a-InGaZnO₄ (low density, 5.24 g/cc), O atom (of a hydroxyl; neighbours In at 2.11 Å (which has 5 O), Zn at 2.17 Å (4 O), Zn at 2.19 Å (4 O); H at 0.973 Å; 0.97 Å from the defect) at interstitial H (charge +1; as a hydroxyl; nearest metals In at 2.6 Å, Zn at 2.7 Å, Zn at 2.7 Å, Zn at 2.7 Å and Ga at 3.3 Å)
functional: r²SCAN with a full core hole
remark: such values missed their lab check; a learned potential made the glass
O K-edge absorption onset shift relative to the same atom without the defect: 2.34 eV
shift in the center of gravity of the O K-edge absorption relative to the same atom without the defect: 0.92 eV

amorphous In-Ga oxide (In:Ga = 3:1), O atom (of a hydroxyl; neighbours Ga at 1.91 Å (which has 4 O), In at 2.22 Å (6 O), In at 2.27 Å (6 O); H at 0.994 Å; 0.99 Å from the defect) at interstitial H (charge +1; as a hydroxyl; nearest metals Ga at 2.3 Å, In at 2.6 Å, In at 2.8 Å, In at 3.0 Å and In at 3.0 Å)
functional: r²SCAN with a full core hole
remark: such values missed their lab check; a learned potential made the glass
O K-edge absorption onset shift relative to the same atom without the defect: 1.76 eV
shift in the center of gravity of the O K-edge absorption relative to the same atom without the defect: 1.15 eV

non-crystalline In-Ga oxide of metal composition In:Ga = 1:1, O atom (neighbours Ga at 1.92 Å (which has 4 O), In at 2.12 Å (5 O), In at 2.15 Å (5 O); 2.53 Å from the defect) at an O vacancy (charge 0; the missing O was bonded to 3 Ga; nearest metals Ga at 1.5 Å, Ga at 1.7 Å, Ga at 2.5 Å, In at 3.0 Å and Ga at 3.3 Å)
functional: r²SCAN with a full core hole
remark: such values missed their lab check; a learned potential made the glass
O K-edge absorption onset shift relative to the same atom without the defect: 0.06 eV
shift in the center of gravity of the O K-edge absorption relative to the same atom without the defect: -0.03 eV

amorphous InGaZnO_x (In/Ga/Zn molar ratio 3/1/2), O atom (neighbours Zn at 1.89 Å (which has 4 O), Zn at 1.99 Å (5 O), In at 2.15 Å (5 O), In at 2.39 Å (4 O); 3.57 Å from the defect) at an O vacancy (charge 0; the missing O was bonded to 2 In and 1 Ga; nearest metals In at 1.7 Å, In at 1.9 Å, Ga at 2.3 Å, In at 3.3 Å and In at 3.7 Å)
functional: r²SCAN with half a core hole
remark: such values missed their lab check; a learned potential made the glass; it may ionize in a larger cell
O K-edge absorption onset shift relative to the same atom without the defect: 0.01 eV
shift in the center of gravity of the O K-edge absorption relative to the same atom without the defect: 0.02 eV

amorphous InGaZnO_x (In/Ga/Zn molar ratio 1/1/2), O atom (neighbours Zn at 2.00 Å (which has 4 O), In at 2.17 Å (5 O), In at 2.27 Å (5 O), In at 2.28 Å (5 O); 2.82 Å from the defect) at an O vacancy (charge +2; the missing O was bonded to 1 In, 1 Ga and 2 Zn; nearest metals Zn at 1.8 Å, In at 2.3 Å, Zn at 2.5 Å, Zn at 3.0 Å and Ga at 3.1 Å)
functional: LAK with a full core hole on r²SCAN geometries
remark: such values missed their lab check; a learned potential made the glass; includes a lasting rearrangement of the glass
O K-edge absorption onset shift relative to the same atom without the defect: -0.08 eV
shift in the center of gravity of the O K-edge absorption relative to the same atom without the defect: -0.02 eV

amorphous InGaZnO_x (In/Ga/Zn molar ratio 5/1/3), O atom (of a hydroxyl; neighbours In at 2.16 Å (which has 6 O), In at 2.17 Å (6 O), In at 2.38 Å (5 O); H at 1.003 Å; 1.0 Å from the defect) at interstitial H (charge +1; as a hydroxyl; nearest metals Zn at 2.4 Å, In at 2.7 Å, In at 2.9 Å, In at 2.9 Å and In at 2.9 Å)
functional: r²SCAN with a full core hole
remark: such values missed their lab check; a learned potential made the glass; includes a lasting rearrangement of the glass
O K-edge absorption onset shift relative to the same atom without the defect: 1.69 eV
shift in the center of gravity of the O K-edge absorption relative to the same atom without the defect: 1.23 eV

amorphous In-Ga-Zn oxide (In:Ga:Zn = 2:1:2), O atom (neighbours Zn at 1.92 Å (which has 4 O), Zn at 1.94 Å (4 O), In at 2.01 Å (4 O); 3.12 Å from the defect) at an O vacancy (charge +2; the missing O was bonded to 3 In; nearest metals In at 2.5 Å, In at 2.5 Å, In at 2.5 Å, In at 3.3 Å and Zn at 3.4 Å)
functional: r²SCAN with a full core hole
remark: such values missed their lab check; a learned potential made the glass; includes a lasting rearrangement of the glass
O K-edge absorption onset shift relative to the same atom without the defect: -1.22 eV
shift in the center of gravity of the O K-edge absorption relative to the same atom without the defect: -0.03 eV

amorphous InGaZnO_x (In/Ga/Zn molar ratio 1/3/6), O atom (neighbours Ga at 1.83 Å (which has 3 O), Zn at 2.04 Å (4 O), Zn at 2.12 Å (4 O), Zn at 2.21 Å (3 O); 2.49 Å from the defect) at an O vacancy (charge 0; the missing O was bonded to 1 Ga and 3 Zn; nearest metals Zn at 1.4 Å, Zn at 1.6 Å, Zn at 2.0 Å, Ga at 2.5 Å and Zn at 2.9 Å)
functional: r²SCAN with half a core hole
remark: such values missed their lab check; a learned potential made the glass
O K-edge absorption onset shift relative to the same atom without the defect: -0.77 eV
shift in the center of gravity of the O K-edge absorption relative to the same atom without the defect: -0.32 eV

am-Ga₂O₃, O atom (neighbours Ga at 1.90 Å (which has 4 O), Ga at 2.00 Å (4 O), Ga at 2.12 Å (4 O), Ga at 2.14 Å (5 O); 2.28 Å from the defect) at an O vacancy (charge 0; the missing O was bonded to 3 Ga; nearest metals Ga at 1.5 Å, Ga at 1.7 Å, Ga at 2.0 Å, Ga at 2.8 Å and Ga at 3.1 Å)
functional: LAK with a full core hole on r²SCAN geometries
remark: such values missed their lab check; a learned potential made the glass
O K-edge absorption onset shift relative to the same atom without the defect: -0.41 eV
shift in the center of gravity of the O K-edge absorption relative to the same atom without the defect: -0.25 eV

am-In₂O₃, O atom (neighbours In at 2.11 Å (which has 5 O), In at 2.26 Å (5 O), In at 2.26 Å (5 O), In at 2.62 Å (6 O); 2.75 Å from the defect) at an O vacancy (charge 0; the missing O was bonded to 3 In; nearest metals In at 1.5 Å, In at 2.0 Å, In at 2.3 Å, In at 3.4 Å and In at 3.6 Å)
functional: LAK with a full core hole on r²SCAN geometries
remark: such values missed their lab check; a learned potential made the glass; it may ionize in a larger cell
O K-edge absorption onset shift relative to the same atom without the defect: -0.33 eV
shift in the center of gravity of the O K-edge absorption relative to the same atom without the defect: 0.02 eV

amorphous InGaZnO_x (In/Ga/Zn molar ratio 3/1/1), O atom (neighbours Ga at 1.86 Å (which has 4 O), In at 2.12 Å (5 O), In at 2.37 Å (6 O); 2.2 Å from the defect) at an O vacancy (charge +2; the missing O was bonded to 2 In and 1 Ga; nearest metals Ga at 1.9 Å, In at 2.2 Å, In at 2.2 Å, In at 3.4 Å and In at 3.8 Å)
functional: LAK with a full core hole on r²SCAN geometries
remark: such values missed their lab check; a learned potential made the glass; includes a lasting rearrangement of the glass
O K-edge absorption onset shift relative to the same atom without the defect: 0.34 eV
shift in the center of gravity of the O K-edge absorption relative to the same atom without the defect: 0.22 eV

amorphous InGaZnO_x (In/Ga/Zn molar ratio 1/2/1), O atom (neighbours Ga at 1.86 Å (which has 3 O), Ga at 1.89 Å (5 O), Zn at 1.93 Å (4 O); 2.48 Å from the defect) at an O vacancy (charge 0; the missing O was bonded to 2 Ga and 1 Zn; nearest metals Ga at 1.5 Å, Ga at 1.6 Å, Zn at 2.1 Å, Zn at 3.4 Å and Ga at 3.5 Å)
functional: r²SCAN with half a core hole
remark: such values missed their lab check; a learned potential made the glass
O K-edge absorption onset shift relative to the same atom without the defect: -0.58 eV
shift in the center of gravity of the O K-edge absorption relative to the same atom without the defect: -0.13 eV

amorphous InGaZnO_x (In/Ga/Zn molar ratio 2/1/1), O atom (of a hydroxyl; neighbours Ga at 2.12 Å (which has 6 O), In at 2.18 Å (6 O), In at 2.33 Å (6 O); H at 0.978 Å; 0.98 Å from the defect) at interstitial H (charge +1; as a hydroxyl; nearest metals In at 2.6 Å, In at 2.8 Å, Ga at 2.8 Å, In at 2.9 Å and Ga at 3.1 Å)
functional: LAK with a full core hole on r²SCAN geometries
remark: such values missed their lab check; a learned potential made the glass
O K-edge absorption onset shift relative to the same atom without the defect: 2.28 eV
shift in the center of gravity of the O K-edge absorption relative to the same atom without the defect: 0.81 eV

amorphous InGaZnO_x (In/Ga/Zn molar ratio 1/1/4), O atom (of a hydroxyl; neighbours Zn at 2.05 Å (which has 4 O), Zn at 2.05 Å (4 O), Zn at 2.15 Å (4 O); H at 0.987 Å; 0.99 Å from the defect) at interstitial H (charge +1; as a hydroxyl; nearest metals Zn at 2.5 Å, Zn at 2.5 Å, Zn at 2.6 Å, Zn at 2.7 Å and Ga at 3.2 Å)
functional: LAK with a full core hole on r²SCAN geometries
remark: such values missed their lab check; a learned potential made the glass
O K-edge absorption onset shift relative to the same atom without the defect: 2.13 eV
shift in the center of gravity of the O K-edge absorption relative to the same atom without the defect: 0.72 eV

amorphous InGaZnO_x (In/Ga/Zn molar ratio 4/2/3), O atom (neighbours Ga at 1.82 Å (which has 4 O), Zn at 1.99 Å (5 O), In at 2.08 Å (6 O); 3.38 Å from the defect) at an O vacancy (charge 0; the missing O was bonded to 1 In and 2 Ga; nearest metals Ga at 1.5 Å, In at 1.7 Å, Ga at 2.9 Å, In at 3.0 Å and Zn at 3.2 Å)
functional: LAK with a full core hole on r²SCAN geometries
remark: such values missed their lab check; a learned potential made the glass
O K-edge absorption onset shift relative to the same atom without the defect: -0.24 eV
shift in the center of gravity of the O K-edge absorption relative to the same atom without the defect: 0.20 eV

amorphous In-Zn oxide (In:Zn = 1:1), O atom (neighbours In at 2.07 Å (which has 5 O), Zn at 2.12 Å (4 O), In at 2.21 Å (6 O), In at 2.55 Å (5 O); 2.93 Å from the defect) at an O vacancy (charge +2; the missing O was bonded to 3 In; nearest metals In at 1.9 Å, In at 2.1 Å, In at 2.6 Å, Zn at 2.9 Å and Zn at 3.3 Å)
functional: r²SCAN with half a core hole
remark: such values missed their lab check; a learned potential made the glass
O K-edge absorption onset shift relative to the same atom without the defect: -0.34 eV
shift in the center of gravity of the O K-edge absorption relative to the same atom without the defect: -0.25 eV